Calculated properties

Crystal & Space group & System & Method & Remark & Result \\
\hline
the reaction SiH4* → SiH3* + H* on Si-terminated CoSi2(111) precovered with 5.4 Co per nm² & - & 1.12 nm² cell & RPBE//rev-vdW-DF2 & an adsorbed state may be short-lived; it may split as it lands; no saddle was found on the path & ΔE_max of the proposed path vs. adsorbed reactant 0.08 eV \\
cubic gallium monoarsenide & - & complex formed by an arsenic-site vacancy and a beryllium dopant on a gallium site, charge 0, atom: Be with 3 As at 2.21 Å, part of the defect & HSE06 ΔSCF on r2SCAN geometries & such values missed their lab check, which had only other elements; one k-point can split like atoms by about 0.3 eV & Be 1s core-level shift with respect to Be_Ga in the -1 charge state 0.78 eV \\
wurtzite aluminium nitride & P63mc, No. 186 & complex formed by a nitrogen-site vacancy and a silicon dopant on an aluminum site, net magnetization 1 μB (q = -1), 0 μB (q = -2), metastable geometry for q = -2 & HSE06 hybrid DFT & one charge is never the lowest (negative U); such energies were too low in their lab check & vertical defect-to-conduction-band transition energy, initial charge -2 0.99 eV; photon energy of vertical emission on hole capture at charge -2, if radiative 4.61 eV \\
GaAl3P4 & P-43m, No. 215 & potassium dopant on an aluminum site, atomically ordered alloy & r2SCAN with HSE06 band edges + a polaron self-interaction correction & a charge may not be stable & 0–0 transition energy for electron capture starting from charge state -1 0.70 eV; structural relaxation energy after a defect of charge -1 captures an electron 0.21 eV; average phonon energy for electron capture in charge state -1 40 meV; lower bound to the Huang-Rhys S factor for electron capture at a centre in charge state -1 5.3; classical barrier for electron capture by multiphonon emission at a center of charge -1 0.28 eV; emission linewidth at 300 K for electron capture by the -1 charge state 0.27 eV \\
reaction RuCp2* → Ru(Cp)* + (Cp)* on Ru(0001) precovered with 7.5 CO per nm² & - & 1.59 nm² of surface per periodic cell & harmonic transition-state theory on rev-vdW-DF2 & this method missed its lab check on clean surfaces' barriers; any barrier to entering the layer is left out; DFT didn't follow the whole path; may be too fast, as any rise to the separated fragments isn't counted & log10 of the reactive uptake coefficient at 300 °C, excluding site blocking by the layer -0.8 \\
interstitial H atom near the interface of SiO2 with GaN(1-100) & - & amorphous SiO2 layer, 0.1 Å away from interface 1, bonded to 1 nitrogen atom(s) when the charge is +1 and 1 when it is -1 & HSE06 hybrid DFT & one site in one model; its depth differs with its charge & total spin magnetic moment (q = +1) 0.00 μ_B; shortest bond length of the H atom, to N, charge state +1 1.013 angstrom; IAO atomic charge of H for the defect in charge state +1 0.27 e \\
surface reaction PH(ads) → H(ads) + P(ads) on Al/Ru-terminated RuAl(110) & - & - & optB88-vdW//rev-vdW-DF2 & not checked against measurements & reaction energy for separately adsorbed reactants and products -0.86 eV \\
Ge(110), with one H on each top Ge atom & - & etch step (*Ge)(*GeH)2Ge• + NF3(g) → (*Ge)(*GeH)2GeF + NF2(g) (the dangling bond taking F from NF3), 1.36 nm² cell & r2SCAN+rVV10 & its k-points omit Γ, so the gap may be too wide & highest occupied orbital energy of the initial slab on the absolute vacuum scale -4.87 eV; slab conduction band minimum (CBM) including surface states, relative to vacuum, before reaction -4.05 eV; vacuum-referenced energy of the slab's highest occupied state after reaction and desorption of any volatile product -5.18 eV \\
monoclinic hafnium(IV) oxide & - & complex formed by a sulfur dopant on an oxygen site and an indium dopant on a hafnium site, charge +1, on the O site with 3 Hf at 2.04 to 2.14 Å, atom: S with 1 O at 1.71 Å, 1 In at 2.42 Å and 4 Hf at 2.51 to 3.32 Å, part of the defect & r2SCAN meta-GGA & - & S Bader charge q (ground state) -0.09 e \\
a single W adatom on Mo(110) under 1.5% of biaxial tension & - & - & RPBE & not checked against measurements & surface migration energy by the hopping mechanism, easiest direction 0.686 eV \\
α-quartz germanium(IV) oxide & - & complex formed by a germanium-site vacancy and a phosphorus dopant on a germanium site, charge -3, atom: Ge with 5 O at 1.80 to 1.90 Å and 1 Ge at 2.68 Å, 1.9 Å from the defect & HSE06 ΔSCF on r2SCAN geometries & such values missed their lab check & Ge 2p core-electron binding energy shift (ΔCEBE) relative to the pristine lattice -2.09 eV \\
the second intermediate in the aqueous cleavage of the Si-N bond of Si(NHSiH3)F2-NHSiH3 (a cluster model of silicon nitride) by water (helped by NH3) & - & 3 further explicit waters, etchant at 1 mol/L, associative path; at this point: adduct & B3LYP-D4/C-PCM & - & Si(central)–N(leaving) bond length 1.998 angstrom; Si-O bond length (entering group) 1.654 angstrom; new bond–leaving group bond angle 87 degrees \\
Os (osmium) & P63/mmc, No. 194 & In_Os at the (0001) I2 stacking fault & r2SCAN meta-GGA & - & net atomic charge of In from Bader analysis, site nearest the fault plane 0.74 e; dNN(In), site closest to fault plane 2.792 angstrom; Bader charge of In far from the fault 0.77 e; shortest bond length of In in the bulk-like region away from the fault 2.752 angstrom; ΔV_rel at a site remote from the fault plane 5.0 Å3 \\
reaction of Ti(CH3O)3Cl with CH3OH to form Ti(CH3O)4 and HCl in the gas phase & - & - & ωB97M-V//ωB97X-D3(BJ) & this method missed its lab check on transition metals' reaction enthalpies & molar reaction enthalpy ΔrH at T = 298 K 31.7 kJ/mol; Gibbs free energy change for the reaction at 100 °C and 1 bar 36.4 kJ/mol; Gibbs free energy change for the reaction at 200 °C and 1 bar 38.3 kJ/mol; Gibbs free energy change for the reaction at 300 °C and 1 bar 40.2 kJ/mol; Gibbs free energy change for the reaction at 400 °C and 1 bar 42.2 kJ/mol \\
Mg_5 supported on hydroxylated α-Al2O3 (0001) with 15.3 bridging OH/nm² & - & most favorable adsorption geometry found, cluster unreacted with the surface & rev-vdW-DF2 & the same calculation in r2SCAN+rVV10 missed its lab check; may include a change of the surface itself & E_(N−1) + E1 − EN (adsorbed clusters and isolated adatom) 0.35 eV \\
cubic Y2O3 & Ia-3 & Al on Y's site next to Al on Y's site, charge +1, spin 1/2, on the Y site with 6 O at a mean 2.28 Å and the Y site with 6 O at a mean 2.28 Å, about C1 symmetry, nucleus: O with 1 Al at 1.85 Å and 3 Y at 2.34 to 2.38 Å, 2.48 Å from the atom with the most spin & PBEsol on HSE06 geometries & a lower, rearranged state exists & ¹⁷O Fermi contact term -19.3 MHz; anisotropic ¹⁷O hyperfine coupling constant b (A∥ = a + 2b) -22.5 MHz; e²qQ/h for ¹⁷O -1.67 MHz; N↑ − N↓ in the atom's Voronoi cell 0.143 electrons \\
vitreous Sc2O3 & - & one triplet O2 molecule & rev-vdW-DF2 on r2SCAN+rVV10 geometries & not checked against measurements; a learned potential made the glass; the search can miss sites where the gas takes an electron or reacts; for the intact gas, which may also react with the glass; may be too low, as a cell with no path isn't counted; in some cells what the saddle joins is unconfirmed, or the gas is partly an ion, which semilocal DFT favours, or some of the gas's spin passes to the glass, or a lower path may be missing, or the top is approximate, as no saddle converged, or one of the path's saddles is unconfirmed, so the barrier may be too low & gas permeation barrier, taken as the maximum insertion energy along the easiest path through the glass with respect to the free gas (median of 4 supercells) 3.67 eV; migration barrier from the lowest-energy site to the highest saddle point on the most favorable path through the glass, median across 4 simulation cells 2.52 eV \\
TaAl3 (tantalum trialuminide) & I4/mmm, No. 139 & (1 0 1)-oriented surface, D0_22 structure, 17.5 Å slab relaxed in a 1×1 surface cell, cleaved between planes 0.87 Å apart, Al-terminated on both sides, one face, Ta atom 0.84 Å below the top atom & r2SCAN meta-GGA & r2SCAN probably overstates the clean faces' magnetism & atomic displacement along the outward surface normal from the bulk-truncated position -0.04 angstrom; in-plane displacement from the bulk position 0.07 angstrom; Bader charge -1.09 e; d_min(Ta-Al) 2.669 angstrom; local magnetic moment 0.08 μ_B \\
V_O in amorphous In-Ga-Zn-O (In:Ga:Zn = 10:1:1 at. ratio) & - & O site adjacent to 4 × In, average of 7 such sites & HSE06 hybrid DFT & a learned potential made the glass; not checked against measurements; the RPA puts such levels lower in energy; leaves out sites that trap nothing; some of its traps are shallow in r2SCAN, and may ionise in a larger cell & E_CBM − ε(+2/0), with any energy-lowering hop made in each charge state -0.74 eV \\
amorphous-phase Ga2O3 & - & O atom (bonded to 3 Ga; 2.07 Å from the defect) at an O vacancy (charge +2; the missing O was bonded to 4 Ga; nearest metals Ga at 2.1 Å, Ga at 2.2 Å, Ga at 2.3 Å, Ga at 2.5 Å and Ga at 3.4 Å) & LAK on r2SCAN geometries & such values missed their lab check; a learned potential made the glass & ¹⁷O NMR quadrupolar coupling parameter C_Q 4.38 MHz \\
pristine tungsten (110) substrate & - & Ga atom (in C2H6Ga; bonded to 2 C, and to 4 W of the surface) of the adsorbed product of the step GaMe3 → GaMe2* + Me*, θ = 0.88 nm⁻² & PBEsol ΔSCF on r2SCAN+rVV10 geometries & its lab check passed, but had no case like this; its calibration, in a metal, may not carry over; the product may have lower forms & Ga 2p3/2 core-level binding energy relative to EF (calibrated against one experimental peak) 1116.09 eV \\
Si-C bond rupture in the Si(OH)3-CH2F model cluster by HF2⁻(aq), representing a pristine or plasma-processed low-k film & - & 3 extra explicit H2O, [etchant] = 1 M, associative pathway & r2SCAN-D4/SMD//B3LYP-D4 & this method missed its lab check; B3LYP-D4 and ωB97M-V disagree, so the saddle may be misplaced & ΔG‡(25 °C, largest rise from reactants or any earlier minimum) 119.7 kJ/mol; log₁₀(k_TST/s⁻¹) per bond (25 °C, [etchant] = 1 M) -8.2 \\
the aqueous cleavage of the Si-H bond of Si(SiH3)F2-H (a cluster model of silicon) by HF with H3O⁺ & - & 3 further explicit waters, etchant at 1 mol/L, its parts already together, associative path & DLPNO-CCSD(T)/CBS//B3LYP-D4 plus ωB97M-V/SMD solvation & this method missed its lab check; the change with temperature is unreliable & log10 of the pseudo-first-order Eyring rate constant per bond in s⁻¹ at 80 °C and 1 mol/L preassociated etchant 0.5 \\
Ge4Se3S & P-1, No. 2 & sodium dopant on a germanium site, ordered alloy, 2i site with mixed 1 S / 2 Se coordination, mean neighbour distance 2.53 Å, growth regime giving the lowest formation energy, Na and Ge chemical potentials of -2.17 and 0 eV referenced to the elemental phases & r2SCAN+rVV10 with HSE06 band edges + a hydrogenic model with r2SCAN's band mass & not checked against measurements & E_f(q = 0, EF = E_VBM) 1.02 eV \\